First-principles data

## Si(110) with each topmost Si atom capped by a single H, band of the Si-H stretch of SiH bonded to three Si (12 modes per cell), 1.3 nm² cell
r2SCAN+rVV10 results
average bond length for the stretching mode: 1.495 Å
longitudinal Cartesian force constant between the bonded atoms: 15.8 eV/Å²

## amorphous SiO2 with 4.1 OH per nm², band of the Si-O stretch of OH bonded to Si (mixed with the motion of the slab's own bonds; symmetric Si-O stretch of OH bonded to Si; the lower in wavenumber of 2 such; one mode per cell) at the reacting site after the step O-H* + SiMe3Cl → O-SiMe3* + HCl, 1.5 nm² cell
r2SCAN+rVV10 results
remark: one small patch, and a learned potential made the glass; the product may have lower forms
average bond length for the stretching mode: 1.630 Å
longitudinal Cartesian force constant between the bonded atoms: 26.1 eV/Å²
relative contribution of the named vibration to the band: 28 %